First-principles data

Within r2SCAN + SOC, hole carriers in ScAgSrTe₃ (P2₁/m) (remark: The undoped crystal's own electrons and holes change the coefficient by 10 μV/K or more up to 10¹⁸ per cm³ at 600 K and up to 10¹⁹ at 900 K, and the second set's often at heavier doping and lower temperature too. Those values hang on the gap, and on giving electrons and holes the same relaxation time. r2SCAN usually makes a gap too narrow. HSE06 gives these bands a gap of 0.81 eV) is found to have a Seebeck coefficient at 600 K and a carrier concentration of 1e+18 cm⁻³ of 336 uV/K, a Seebeck coefficient at 600 K and a carrier concentration of 1e+19 cm⁻³ of 319 uV/K, a Seebeck coefficient at 600 K and a carrier concentration of 1e+20 cm⁻³ of 156 uV/K and a Seebeck coefficient at 600 K and a carrier concentration of 1e+21 cm⁻³ of 54 uV/K.

ZnSeO4 (Cmcm) was studied in DFT-r2SCAN, where its effective LO phonon energy ħω_LO equals 48 meV.